Relaxed structures from a DFT study of these cases:
- H2 adsorbed on amorphous MoO3 with 4.1 OH per nm² (a model of molybdenum's native oxide), carrying the product of Ru(chd)(CO)3 → Ru(chd)(CO)2* + CO
- the reaction Ru(chd)(CO)2* + H2 → Ru(chd)(CO)2(H2) (which leaves the surface) on amorphous MoO3 with 4.1 OH per nm² (a model of molybdenum's native oxide), carrying the product of Ru(chd)(CO)3 → Ru(chd)(CO)2* + CO
- the reaction Ru(chd)(CO)2* + H2 → RuH(CO)2(chd·H)* on amorphous MoO3 with 4.1 OH per nm² (a model of molybdenum's native oxide), carrying the product of Ru(chd)(CO)3 → Ru(chd)(CO)2* + CO
- the reaction Ru(chd)(CO)2* + H2 → RuH(chd)(CO)2* + H* (with that H on an atom that held the fragment) on amorphous MoO3 with 4.1 OH per nm² (a model of molybdenum's native oxide), carrying the product of Ru(chd)(CO)3 → Ru(chd)(CO)2* + CO
- the reaction Ru(chd)(CO)2* + H2 → Ru(chd)(CO)(H2)* + CO on amorphous MoO3 with 4.1 OH per nm² (a model of molybdenum's native oxide), carrying the product of Ru(chd)(CO)3 → Ru(chd)(CO)2* + CO

They can include metastable forms and reference structures, such as a clean host or a free molecule. Learned potentials proposed many of the starting structures, and made any amorphous part.

A slab (C8H16Mo24O77Ru), relaxed in r2SCAN+rVV10 with the first 43 atoms held:
126
Lattice="13 0 0 -6.5 11.2583 0 0 0 30" pbc="T T F"
O -2.151 4.494 6
O -0.95 9.185 7.229
O 8.567 1.091 7.396
Mo -2.117 4.834 7.626
O -1.539 6.527 7.747
O 6.435 5.624 7.984
O 9.152 5.327 8.115
O -0.499 4.087 8.322
O 10.257 3.019 8.43
O 5.813 8.746 8.506
O 2.169 2.164 8.592
O 3.189 4.625 8.637
Mo -1.074 8.255 8.609
O 0.763 7.199 8.722
Mo 8.963 1.84 8.828
O 2.924 8.847 8.979
O 7.749 3.328 9.081
Mo 7.602 5.463 9.164
O -2.623 8.65 9.317
O 4.824 2.537 9.488
Mo 2.947 3.269 9.6
O 0.022 9.267 9.84
O 9.829 0.616 9.915
O -0.38 1.605 9.937
O 7.693 7.056 9.885
Mo 1.635 8.255 9.87
Mo -0.291 3.282 9.985
O -5.095 9.765 10.029
O 7.378 1.193 10.089
Mo 6.277 8.704 10.109
O -2.503 11.09 10.23
Mo 6.331 2.698 10.397
O 1.331 3.843 10.587
O 6.424 4.612 10.554
O -1.199 6.78 10.633
O 5.244 7.024 10.683
O 5.21 9.742 10.908
Mo -3.538 9.984 10.949
O 9.081 5.018 10.977
O -1.529 3.874 11.064
O 2.178 7.141 11.236
O 3.85 4.557 11.278
O 2.118 9.838 11.312
O 3.046 2.058 11.463
Mo 9.03 0.251 11.627
O 9.093 2.451 11.702
Mo 4.903 5.764 11.893
O 5.961 2.439 12.05
O -2.727 8.577 11.971
Mo 9.699 4.04 12.262
Mo -1.508 7.24 12.257
O 7.107 8.247 12.386
O -4.085 10.893 12.351
O 10.328 0.198 12.674
O 0.158 7.778 12.748
O 7.541 0.516 12.828
O -2.128 5.749 12.94
O 0.837 1.982 12.999
Mo 2.76 1.69 13.14
O 6.077 5.134 13.13
O 3.886 6.671 13.081
Mo 1.932 7.062 13.194
O 11.105 3.087 13.51
O 4.532 0.751 13.63
O 8.609 4.394 13.605
O 1.415 5.554 13.744
O 3.262 3.103 13.905
Mo 6.291 1.136 13.995
Mo 7.072 8.361 14.122
Mo -0.516 2.235 14.235
O -1.869 8.033 14.428
O 2.164 8.133 14.517
O 6.66 2.793 14.6
O 5.651 9.248 14.682
Mo 6.928 4.698 14.838
O -4.503 9.143 14.765
O 11.965 0.718 14.937
O 2.132 0.758 14.923
O 7.174 6.713 14.886
H -2.25 10.749 14.924
H 2.822 9.472 15.054
O 6.587 0.175 15.335
O 3.295 10.293 15.381
O 0.111 3.219 15.48
H 2.362 4.957 15.621
H -0.767 4.665 15.841
O -2.466 10.385 15.808
O 5.533 4.731 15.893
H 8.569 6.848 15.96
Mo -2.422 8.377 16.025
O -1.481 5.307 16.06
O 8.157 4.582 16.227
Mo 4.865 10.398 16.293
O -3.544 6.834 16.382
Mo -4.387 11.03 16.417
H 3.451 7.022 16.514
O -6.107 10.614 16.642
O 10.339 2.911 16.701
C 2.504 5.109 16.683
Mo 9.985 4.586 16.846
O -1.116 8.124 17.028
H 10.745 1.423 17.184
C 3.094 6.277 17.217
H 1.96 3.067 17.254
O 4.834 9.049 17.291
O -3.789 9.3 17.373
O 10.948 0.48 17.455
Ru 4.445 4.442 17.517
O 2.449 0.87 17.641
C 2.317 4.03 17.588
H -4.481 8.758 17.775
C 5.106 2.694 17.88
H 6.832 7.815 18.021
O 5.497 1.653 18.147
H 7.363 7.336 18.239
O 9.986 4.928 18.493
H 1.825 7.409 18.478
C 2.716 6.779 18.586
C 2.757 4.284 18.924
C 5.435 5.179 18.948
H 3.505 7.433 18.96
H 2.773 3.432 19.596
C 2.447 5.621 19.56
H 1.396 5.609 19.87
O 5.908 5.595 19.905
H 3.033 5.74 20.472

A molecule (C8H10O2Ru), relaxed in r2SCAN+rVV10:
21
C8H10O2Ru
Ru 1.124 -0.285 0.147
C -1.955 -0.388 0.454
C -1.588 1.089 0.668
C -0.284 1.438 -0.018
C 0.017 0.898 -1.303
C -0.303 -0.475 -1.478
C -0.887 -1.11 -0.34
H -2.911 -0.469 -0.077
H -2.097 -0.893 1.411
H -2.382 1.74 0.283
H -1.503 1.315 1.733
H 0.097 2.433 0.186
H 0.561 1.446 -2.062
H -0.017 -1.007 -2.377
H -0.997 -2.188 -0.395
C 2.736 0.726 0.078
O 3.699 1.346 0.004
C 2.083 -1.892 -0.178
O 2.642 -2.867 -0.417
H 1.151 -0.033 1.89
H 0.813 -0.823 1.792

A slab (C8H14Mo24O77Ru), relaxed in r2SCAN+rVV10 with the first 43 atoms held:
124
Lattice="13 0 0 -6.5 11.2583 0 0 0 30" pbc="T T F"
O -2.15 4.494 6
O -0.95 9.185 7.228
O 8.567 1.091 7.396
Mo -2.117 4.834 7.626
O -1.539 6.527 7.747
O 6.435 5.624 7.984
O 9.152 5.327 8.115
O -0.499 4.086 8.322
O 10.257 3.019 8.43
O 5.812 8.746 8.506
O 2.169 2.164 8.592
O 3.189 4.625 8.637
Mo -1.074 8.255 8.609
O 0.763 7.199 8.722
Mo 8.962 1.84 8.828
O 2.924 8.847 8.979
O 7.749 3.328 9.081
Mo 7.602 5.463 9.164
O -2.623 8.65 9.317
O 4.824 2.537 9.488
Mo 2.947 3.269 9.6
O 0.022 9.267 9.84
O 9.829 0.616 9.915
O -0.38 1.605 9.936
O 7.693 7.056 9.885
Mo 1.635 8.255 9.87
Mo -0.29 3.282 9.985
O -5.095 9.765 10.029
O 7.378 1.193 10.089
Mo 6.277 8.704 10.109
O -2.503 11.09 10.23
Mo 6.331 2.698 10.397
O 1.331 3.843 10.587
O 6.424 4.612 10.554
O -1.199 6.78 10.633
O 5.244 7.024 10.683
O 5.21 9.742 10.908
Mo -3.538 9.984 10.949
O 9.081 5.018 10.977
O -1.529 3.874 11.064
O 2.178 7.141 11.236
O 3.85 4.557 11.278
O 2.118 9.838 11.312
O 3.051 2.057 11.457
Mo 9.034 0.252 11.63
O 9.099 2.448 11.697
Mo 4.904 5.765 11.891
O -2.724 8.58 11.975
O 5.962 2.438 12.05
Mo 9.695 4.038 12.263
Mo -1.513 7.235 12.256
O -4.088 10.896 12.348
O 7.109 8.256 12.387
O 10.335 0.195 12.674
O 7.553 0.528 12.838
O 0.154 7.762 12.753
O -2.136 5.747 12.939
O 0.852 2.009 13.004
Mo 2.771 1.691 13.135
O 6.094 5.135 13.116
O 3.903 6.685 13.076
Mo 1.952 7.119 13.197
O 11.111 3.101 13.51
O 4.536 0.737 13.622
O 8.604 4.383 13.603
O 3.289 3.101 13.896
O 1.481 5.657 13.89
Mo 6.29 1.139 13.999
Mo 7.072 8.377 14.123
Mo -0.499 2.27 14.241
O -1.877 8.015 14.435
O 2.209 8.296 14.419
O 6.613 2.805 14.61
O 5.662 9.287 14.676
Mo 6.905 4.703 14.838
O -4.496 9.146 14.773
O 2.146 0.758 14.912
O 11.995 0.755 14.949
O 7.165 6.73 14.884
H -2.245 10.729 14.92
H 2.843 9.591 15.013
O 6.591 0.187 15.346
O 3.316 10.39 15.389
O 0.124 3.264 15.482
O -2.458 10.374 15.808
H 2.379 4.543 15.853
H -0.776 4.689 15.852
O 5.519 4.827 15.897
H 8.543 6.85 15.95
Mo -2.44 8.365 16.027
O -1.499 5.321 16.071
H 3.036 6.928 16.15
O 8.141 4.583 16.211
Mo 4.888 10.431 16.3
O -3.577 6.837 16.392
Mo -4.37 11.044 16.414
O 10.331 2.917 16.695
O -6.089 10.645 16.653
Mo 9.968 4.589 16.845
C 2.514 4.97 16.84
C 2.859 6.323 17.032
O -1.14 8.109 17.04
H 10.769 1.434 17.215
O 4.842 9.058 17.26
O -3.795 9.308 17.383
O 10.987 0.497 17.49
O 2.494 0.889 17.626
Ru 4.578 4.901 17.641
H -4.475 8.786 17.824
H 2.42 3.065 17.929
C 2.578 4.134 17.992
H 1.406 7.433 18.088
C 2.423 7.064 18.269
C 5.62 3.529 18.432
H 3.049 7.946 18.403
O 9.96 4.918 18.494
C 5.47 6.241 18.633
O 6.225 2.714 18.962
C 3.005 4.795 19.187
O 5.957 7.029 19.306
C 2.464 6.166 19.514
H 1.461 6.042 19.939
H 3.218 4.16 20.041
H 3.072 6.623 20.298
